Relaxed structures from a DFT study of an ordered monolayer of the sulfonic acid C4H10O3S (R-SO3H → RSO3* + H*, R = butyl, H* on a surface anion) on bare anatase TiO2(101)

They can include metastable forms, forms that only their symmetry keeps from distorting, and reference structures, such as a clean host or a free molecule. Many lattices were held, and may come from another functional. Learned potentials proposed many of the starting structures, and made any amorphous part.

A slab (8 C, 20 H, 54 O, 2 S and 24 Ti atoms), relaxed in rev-vdW-DF2 with the first 18 atoms held:
108
Lattice="-9.4376 5.1237 0 -1.8875 -5.1237 0 0 0 42" pbc="T T F"
O -1.889 -3.598 1
O -7.552 1.525 1
O -3.777 1.525 1
O -7.552 -1.496 1.66
O -3.777 -1.496 1.66
O -9.44 3.627 1.66
Ti -5.664 -2.004 1.878
Ti -1.889 -2.004 1.878
Ti -7.551 3.12 1.878
Ti -1.89 -4.779 2.408
O -9.439 -0.04 2.402
O -5.664 -0.04 2.402
O -1.889 -0.04 2.402
Ti -7.552 0.345 2.408
Ti -3.777 0.345 2.408
O -5.664 -2.953 3.378
O -1.889 -2.953 3.378
O -7.552 2.171 3.378
O -7.55 -0.092 4.489
O -3.78 -0.09 4.481
O -9.44 5.034 4.474
Ti -1.894 -3.463 5.315
Ti -7.547 1.631 5.329
Ti -3.784 1.657 5.323
O -3.78 -3.054 5.395
O -9.44 2.068 5.39
O -5.666 2.069 5.399
O -5.665 -1.56 5.99
O -1.892 -1.559 5.976
O -7.553 3.567 5.987
Ti -9.433 3.925 6.049
Ti -7.559 -1.194 6.105
Ti -3.781 -1.187 6.07
O -1.892 -4.493 6.88
O -7.55 0.63 6.9
O -3.786 0.633 6.889
O -3.773 -1.565 8.048
O -9.449 3.546 8.024
O -7.549 -1.579 8.061
Ti -1.901 -4.87 8.79
Ti -3.795 0.254 8.822
Ti -7.543 0.187 8.852
O -9.444 0.622 8.92
O -1.893 0.647 8.922
O -5.669 0.613 8.964
O -5.674 -3.008 9.546
O -7.551 2.105 9.536
O -1.889 -3.027 9.568
Ti -3.781 -2.624 9.648
Ti -9.424 2.471 9.604
Ti -5.679 2.481 9.748
O -3.766 -0.789 10.424
O -9.45 4.303 10.38
O -7.584 -0.822 10.451
O -3.839 -2.965 11.598
O -9.361 2.142 11.595
O -5.682 2.099 11.656
Ti -9.459 4.039 12.261
Ti -3.851 -1.068 12.351
Ti -7.552 -1.184 12.464
O -1.902 -0.762 12.468
O -9.442 -0.737 12.49
O -5.692 -0.729 12.452
O -1.899 -4.339 12.795
Ti -3.768 -4.001 13.148
O -3.768 0.694 13.212
Ti -9.454 1.124 13.156
O -7.589 0.698 13.307
Ti -5.7 1.182 13.404
O -3.844 -2.224 13.946
O -9.427 2.919 13.927
O -5.679 2.903 13.999
H -4.224 -1.973 14.874
H -9.459 3.187 14.888
O -1.306 0.535 15.063
O -10.136 0.649 15.135
O -5.587 0.428 15.221
S -1.955 -4.811 15.878
H -7.593 -1.242 16.039
O -4.816 -1.665 16.22
O -9.472 4.065 16.382
S -5.479 -0.375 16.503
H -2.188 -2.676 16.77
C -7.183 -0.711 16.914
H -7.662 0.281 16.987
C -2.07 -3.669 17.237
O -4.863 0.392 17.563
H -2.276 1.015 17.589
H -7.31 2.738 17.57
H -10.525 1.419 17.738
H -6.735 -2.459 18.085
C -3.229 -4.019 18.168
C -7.315 -1.53 18.194
C -6.892 3.238 18.463
H -9.373 -0.961 18.591
H -1.149 0.122 18.635
H -3.684 -1.994 18.771
H -6.897 -0.969 19.048
C -3.411 -2.949 19.251
H -6.487 1.404 19.56
C -7.055 2.339 19.688
H -2.45 -2.778 19.773
H -3.549 1.548 19.754
H -8.113 2.079 19.857
C -4.483 -3.358 20.261
H -6.684 2.834 20.6
H -2.297 0.856 20.808
H -4.661 -2.563 21.001

A slab (4 C, 10 H, 35 O, 1 S and 16 Ti atoms), relaxed in rev-vdW-DF2 with the first 12 atoms held:
66
Lattice="1.8875 5.1237 0 -7.5501 0 0 0 0 42" pbc="T T F"
O -3.777 1.525 1
O -0.002 1.525 1
O -5.664 3.627 1.66
O -1.889 3.627 1.66
Ti -3.776 3.12 1.878
Ti -0.001 3.12 1.878
Ti -3.777 0.345 2.408
Ti -0.002 0.345 2.408
O -3.777 5.083 2.402
O -0.002 5.083 2.402
O -3.776 2.171 3.378
O -0.001 2.171 3.378
O -5.666 5.034 4.481
O -1.887 5.037 4.477
Ti -3.782 1.664 5.318
Ti 0.002 1.651 5.334
O -5.665 2.07 5.398
O -1.891 2.076 5.389
O -3.78 3.57 5.973
O -0.001 3.565 5.992
Ti -5.667 3.947 6.075
Ti -1.889 3.933 6.057
O -3.772 0.635 6.884
O -0.01 0.628 6.889
O -1.914 3.547 8.029
O -5.647 3.551 8.049
Ti -3.794 0.252 8.798
Ti 0.004 0.211 8.86
O -5.665 0.633 8.928
O -1.895 0.621 8.929
O -0.004 2.117 9.5
O -3.782 2.091 9.589
Ti -1.88 2.475 9.616
Ti -5.671 2.51 9.675
O -5.658 4.313 10.439
O -1.897 4.301 10.388
O -5.783 2.105 11.605
O -1.797 2.135 11.6
Ti -1.923 4.06 12.277
Ti -5.673 3.933 12.489
O -3.789 4.31 12.481
O 0.004 4.411 12.469
O -3.792 0.786 12.831
Ti -1.91 1.124 13.153
Ti -5.695 1.168 13.23
O -0.005 0.649 13.354
O -1.803 2.924 13.925
O -5.697 2.842 13.967
H -1.767 3.166 14.888
O -5.017 0.406 15.123
O -2.544 0.712 15.147
S -3.756 0.285 15.914
H -4.195 3.196 16.064
O -1.704 4.055 16.441
H -5.696 2.423 16.572
H -7.056 0.295 16.85
C -4.684 2.693 16.913
C -3.921 1.426 17.287
H 0.917 4.613 17.439
H -2.889 1.632 17.615
C -5.607 4.901 17.718
H -4.441 0.848 18.068
C -4.787 3.663 18.091
H -3.771 3.953 18.416
H -0.003 0.492 18.554
H -5.255 3.151 18.953
